Simulation summary

r2SCAN+rVV10 gives a short-circuited TiN(111)/Al₀.₆₇Sc₀.₃₃N(0001)/TiN(111) capacitor with a wurtzite film and Ti-terminated electrodes (8 cation planes thick, ordered alloy with zigzag chains of the rarer cation, rock-salt TiN strained to fit the film, abrupt single-domain model, with Sc in place of all the outermost cations at its top interface) (remark: not checked against measurements; the electrode is strained by up to 5.6%; carriers spilled into the film in r2SCAN+rVV10, so barriers and fields reflect a pinned band edge, not the interface; such voltages were far off in lab checks, mostly with the wrong sign) a built-in voltage (top electron barrier minus bottom, at zero displacement field) of -0.71 V.

r2SCAN on r2SCAN+rVV10 geometries predicts that a C atom (in C11H20O2; bonded to O and 2 C, and to C of the surface) of reacted 2,2,6,6-tetramethyl-3,5-heptanedione (enol) (turned into C12H23O2 (with CH3 from the slab, on Si)) on amorphous SiO₂ with surface densities of 2.1 OSi(CH3)3 and 2.1 OH per nm² (coverage 0.69 per nm²) (remark: one small patch, and a learned potential made the glass; the surface is metastable, as it has a lower form; other products may be lower) has a Bader charge of C (ground state) of 0.48 e, a Bader charge of C (with the core hole, counting its charge) of -0.52 e and an adsorbate's gain of Bader electrons with the core hole (which overstates the charge transfer) of 0.58.

rev-vdW-DF2 gives the band of the antisymmetric deformation of GeH3 bonded to Ge (2 modes per cell) at the reacting site after the step GeH4(g) → GeH3* + H* (at two bonded surface atoms (bare Ge and bare Ge)) on Si(110) slab with H atoms on the remaining surface sites (1.3 nm² cell) (remark: the product may have lower forms) a harmonic wavenumber (intensity-weighted mean) of 844 cm-1.

DFT-r2SCAN predicts that a C–O defect pair (CAs–OAs) in aluminium arsenide (AlAs) (charge 0) (remark: such values missed their lab check; one k-point can split like atoms by about 0.3 eV) has an initial-state As 3d binding-energy shift from the perfect crystal (mean over 2 atoms 3.1 Å from the defect's centre) of 0.05 eV, an initial-state As 3d binding-energy shift from the perfect crystal (mean over 2 atoms 3.5 Å from the defect's centre) of 0.17 eV, an initial-state As 3d binding-energy shift from the perfect crystal (mean over 2 atoms 5.1 Å from the defect's centre) of 0.01 eV, an initial-state As 3d binding-energy shift from the perfect crystal (mean over 2 atoms 5.5 Å from the defect's centre) of -0.08 eV and an initial-state As 3d binding-energy shift from the perfect crystal (one atom 5.8 Å from the defect's centre) of 0.01 eV.

transition-state theory with Eckart tunneling on ωB97M-V//ωB97X-D3(BJ) (ωB97X-V for some structures) gives the gas-phase protolysis RuH2(PF3)4 + HCl → RuHCl(PF3)4 + H2 (remark: this method missed its lab check on rates) a log10 of the rate constant in cm³ molecule⁻¹ s⁻¹ (100 °C, high-pressure limit) of -37.7, a log10 of the rate constant in cm³ molecule⁻¹ s⁻¹ (200 °C, high-pressure limit) of -32.4, a log10 of the rate constant in cm³ molecule⁻¹ s⁻¹ (300 °C, high-pressure limit) of -28.9 and a log10 of the rate constant in cm³ molecule⁻¹ s⁻¹ (400 °C, high-pressure limit) of -26.5.

transition-state theory on RPBE-D3(0) on r2SCAN+rVV10 geometries predicts that Ar/1H-WSe₂ (one Ar atom, pristine free-standing monolayer) (remark: not checked against measurements; bonds of the sheet break open; new bonds form within the sheet; assumes that the spin changes freely; rough, by a factor of ten or more; no tunnelling) has a log10 of the rate of crossing the barrier through the sheet in s⁻¹ (per opening, from the gas at 1 bar, 25 °C) of -170.3 and a log10 of the rate of crossing the barrier through the sheet in s⁻¹ (per opening, from the gas at 1 bar, 400 °C) of -72.2.

r2SCAN ΔSCF predicts that a N–vacancy defect pair (NO–VY) in C-type yttrium(III) oxide (charge +2, on the Y site with 6 O at 2.25 to 2.33 Å, atom: O with 1 N at 1.27 Å and 3 Y at 2.53 to 2.83 Å, 1.3 Å from the defect) (remark: such values missed their lab check; less sure, as charge may have moved towards the hole) has a core-level O 1s binding-energy shift (relative to the perfect crystal) of 4.55 eV and a final-state (screening) part of the O 1s shift (relative to the perfect crystal) of -0.06 eV.

ωB97M-V/SMD//B3LYP-D4 gives the aqueous cleavage of the Si-O bond of Si(OH)3-OAs(OH)2 (a cluster model of arsenic-doped oxide) by HF with H3PO4 (3 further explicit waters, etchant at 1 mol/L, its parts already together, associative path) (remark: this method missed its lab check) an electronic energy of the reactant complex relative to the separated reactants of -57.8 kJ/mol, an electronic energy of the first transition state relative to the separated reactants (Si-F forms and H transfer) of -23.0 kJ/mol, an electronic energy of the first intermediate relative to the separated reactants (adduct) of -50.5 kJ/mol, an electronic energy of the second transition state relative to the separated reactants (H transfer) of -41.4 kJ/mol, an electronic energy of the second intermediate relative to the separated reactants (adduct) of -50.6 kJ/mol and an electronic energy of the third transition state relative to the separated reactants (Si-O breaks) of -41.2 kJ/mol.

r2SCAN-D4//ωB97X-D3(BJ) gives the gas-phase ligand exchange MoO2Br2 + In(CH3)3 → MoO2(CH3)Br + In(CH3)2Br (remark: not checked against measurements; DFT didn't confirm the whole path; part of the path wasn't followed, so the barrier may be higher) a transition-state enthalpy at 298 K (relative to the separated reactants, singlet path) of -12.8 kJ/mol.

DFT-r2SCAN gives Pd on Ti's site in Ti2AlN (space group P63/mmc) (remark: not checked against measurements) a solution energy (against bulk Pd and bulk Ti) of 2.08 eV.

DFT-HSE06 predicts that Pd on Al's site in α-Al2O3 (space group R-3c) (charge 0, spin 1/2, about C1 symmetry, nucleus: O with 3 Al at 1.80 to 1.92 Å and 1 Pd at 2.10 Å, 2.1 Å from the atom with the most spin) has a net p spin on the atom (in its PAW sphere) of 0.116 electrons.

HISS gives P on Si's site near the interface of SiO2 on Si(001) (model 3) (1.5 Å into the amorphous SiO2 from interface 2, at a site bonded to 4 O) (remark: one site in one model; includes a wider rearrangement of the stack; not converged with the cell's size; the same calculation in HSE06 missed its lab check) an effective correlation energy U (charge 0) of -0.03 eV.